Computed values

CaLa2SnO [P4/mmm], neutral Ca vacancy, 30-atom cell, from the pure elements by SevenNet-l3i5 (machine-learned potential) -> formation energy 0.39 eV
SrWGaO5 [C2/c, No. 15], vanadium incorporated on the tungsten sublattice, 1-in-4 replacement by v2-sregTM -> density of states within about 0.4 eV of the Fermi level 0.264 states/eV per atom, spin polarisation near the Fermi level 12.54 %, net spin moment of the cell 2.059 μB, largest spin moment on one atom 1.572 μB
Y5Bi4Te [I4/m, No. 87], neutral yttrium antisite on the bismuth site, 30-atom supercell, elemental reference states by DFT (PBEsol) (remark: doubtful) -> formation energy 4.43 eV
CrRu5Si4 [P4/mmm, No. 123], (1 0 1) surface, 8.5-Å-thick slab by DFT-LDA (remark: not the ground state) -> magnetic moment 0.19 μB per atom
CrIr3 [P63/mmc, No. 194], (0001) surface, 8.5-Å-thick slab by r2SCAN meta-GGA -> work function 5.23 eV
Sn4Bi2P [R-3m] by r2SCAN meta-GGA -> volume 28.8 Å³ per atom
Ba2Zn [I4/mmm], Ag substituting for Zn, 1 in 9 by DFT (PBEsol) -> density of states within about 0.4 eV of the Fermi level 0.980 states/eV per atom
Hf3Zr3AuSb2 [P-62m, No. 189], (10-10) surface, 6.7-Å-thick slab by PET-OMat-S (machine-learned potential) -> surface energy 1.49 J/m²
Co2MgAl [I4/mmm] by WC -> density of states within about 0.4 eV of the Fermi level 1.093 states/eV per atom
Ta3Nb5P8 [Cm, No. 8], neutral niobium vacancy (site 2 of 5), 32-atom supercell, elemental reference states by r2SCAN meta-GGA -> formation energy 4.68 eV
FeCo2Pt, (100)-oriented slab, approximately 7 Å thick by HSE06 hybrid DFT -> calculated band gap 0.00 eV
BeCdSn2As4 [I-4, No. 82], (1 0 0) surface, 8.7-Å-thick slab by HSE06 hybrid DFT -> mean distance to the nearest neighbour 2.439 Å, distance between the film's outermost nuclei 8.213 Å, shortest distance between two atoms 2.253 Å
InGa2Te2Se [Cm, No. 8], 2D sheet, 2-layer-thick film by r2SCAN meta-GGA -> ionization energy 5.23 eV
Cu8Se [I4/mmm, No. 139], (1 0 0) surface, 3.9-Å-thick slab by r2SCAN meta-GGA (remark: doubtful: the cells may differ in a second way, such as a distortion that only some of them made, so their differences needn't come from the stated change) -> work function 4.09 eV
RhCo3Pt, (11-20) film, about 8 Å thick by HSE06 hybrid DFT -> density of states within about 0.2 eV of the Fermi level 0.277 states/eV per atom, spin polarisation near the Fermi level 1.88 %, largest spin moment on one atom 2.308 μB
Nb10Si7 [P-31m, No. 162], arsenic incorporated on the silicon sublattice (6-fold site), 1-in-14 replacement by r2SCAN meta-GGA -> substitution energy -0.07 eV
BaSr3Bi2S [I4mm, No. 107] by PET-OMat-S (machine-learned potential) -> shear modulus (Hill average) 15.20 GPa, Young's modulus (Hill average) 38.97 GPa, highest zone-centre vibration of the computed cell 308.0 cm⁻¹, Poisson's ratio (Hill average) 0.282, longitudinal speed of sound in a polycrystal 3.142 km/s, transverse speed of sound in a polycrystal 1.732 km/s
Ta3W2C5 [Immm] by DFT (PBEsol) -> elastic Debye temperature 556.5 K
InAlSe3 [Cmc21, No. 36], neutral indium antisite on the aluminum site, 30-atom supercell, elemental reference states by N12 (remark: doubtful: it includes the strain energy of another functional's geometry) -> formation energy 0.71 eV
Ga3AlP4 [I-42m, No. 121], selenium incorporated on the phosphorus sublattice, 1-in-16 replacement by DFT (PBEsol) -> substitution energy 0.66 eV
ScI3 [R-3, No. 148], 2D sheet, 3-layer-thick film by HSE06+D3 -> mean distance to the nearest neighbour 2.882 Å, height between the outermost atoms 17.40 Å, mean spacing of the layers 7.027 Å
W3MoSi8 [P4/mmm, No. 123], neutral silicon vacancy (site 3 of 4), 48-site supercell by rev-vdW-DF2 -> density of states within about 0.4 eV of the Fermi level 0.239 states/eV per atom
Fe2IrCo5 [I4/mmm, No. 139], neutral cobalt antisite on the iron site, 32-site supercell by r2SCAN meta-GGA -> mean outward shift of the defect site's first shell of neighbours -0.005 Å, largest shift of a host atom 0.035 Å
Cr4N [Fdd2, No. 43], (1 1 0) surface, 9.4-Å-thick slab by HSE06 hybrid DFT (remark: doubtful: it includes the strain energy of another functional's geometry) -> surface energy 2.45 J/m²